DFT results

Cs5F4Cl (C2/m), +1.12% shear strain between [100] and [010]; r2SCAN+D3(BJ)-ATM; E(ε) − E(0) 0.183 meV per atom; shear stress component 0.177 GPa
Zn4InGaO7 (P6_3/mmc), +2.4% biaxial strain in the (0001) plane; BEEF-vdW; E(ε) − E(0) 9.850 meV per atom; mean biaxial stress (tension positive) 5.256 GPa
Ba2SrAs2 (P-3m1), +1.5% biaxial strain in the (0001) plane; PET-OMAD-S (machine-learned potential); E(ε) − E(0) 3.282 meV per atom; mean biaxial stress (tension positive) 0.986 GPa
Cd3Zn3SeTe5 (P3m1), +2% uniaxial strain along [0001]; Stillinger-Weber (force field); E(ε) − E(0) 2.500 meV per atom; σ (uniaxial, tension positive) 1.348 GPa
TiPtSi (F-43m), +0.5% biaxial strain in the (001) plane; DFT-PBEsol; E(ε) − E(0) 0.504 meV per atom; mean biaxial stress (tension positive) 1.089 GPa
Sn7Ge4Si (P3m1), +2.4% biaxial strain in the (0001) plane, other dimensions held; MACE-MPA-0 (machine-learned potential); E(ε) − E(0) 9.783 meV per atom; mean biaxial stress (tension positive) 2.040 GPa
niobium diarsenide (C2/m), +1% biaxial strain in the (001) plane; DFT-PBEsol; E(ε) − E(0) 3.281 meV per atom; mean biaxial stress (tension positive) 2.921 GPa
KNa2LaI6 (R3), +1.5% biaxial strain in the (0001) plane; DFT-PBEsol; E(ε) − E(0) 0.943 meV per atom; mean biaxial stress (tension positive) 0.238 GPa
In4Ga3P3As4 (R3m), +1.5% uniaxial strain along [0001]; DFT-PBEsol; E(ε) − E(0) 1.900 meV per atom; σ (uniaxial, tension positive) 1.651 GPa
silicon dioxide (P6_322), +2.25% shear strain between [11-20] and [1-100]; DFT-r2SCAN; E(ε) − E(0) 0.963 meV per atom; shear stress component 1.022 GPa
GaN (R3m), +0.8% biaxial strain in the (0001) plane; Tersoff (force field); E(ε) − E(0) 1.899 meV per atom; mean biaxial stress (tension positive) 3.314 GPa
InAl2PAs2 (P3m1), -1% uniaxial strain along [0001]; PET-MAD-S 1.6 (machine-learned potential); E(ε) − E(0) 0.933 meV per atom; σ (uniaxial, tension positive) -1.240 GPa
1T-hafnium diselenide (P-3m1), +1.6% uniaxial strain along [1-100]; rev-vdW-DF2; E(ε) − E(0) 2.305 meV per atom; σ (uniaxial, tension positive) 1.856 GPa
HfNb2N (P4/nmm), +1% biaxial strain in the (001) plane; r2SCAN+SOC; E(ε) − E(0) 2.878 meV per atom; mean biaxial stress (tension positive) 2.874 GPa
Sb4O2S2TeSe (Cm), +1% uniaxial strain along [010]; rVV10; E(ε) − E(0) 0.624 meV per atom; σ (uniaxial, tension positive) 0.805 GPa
silicon-III, +5.4% shear strain between [001] and [110]; MACE-MPA-0 (machine-learned potential); E(ε) − E(0) 8.678 meV per atom; shear stress component 2.723 GPa